Ta(110) with 25% of its top-layer atoms replaced by Ag was studied in r2SCAN+rVV10 (remark: the added element's arrangement is assumed), where its d-band centre of top-layer Ag relative to the Fermi level equals -4.89 eV and its d-band centre of top-layer Ta relative to the Fermi level equals 1.05 eV. Mo(110) with Ag in a quarter of its top layer was studied in r2SCAN+rVV10 (remark: the added element's arrangement is assumed), where its d-band centre of top-layer Ag relative to the Fermi level equals -4.48 eV and its d-band centre of top-layer Mo relative to the Fermi level equals -0.18 eV.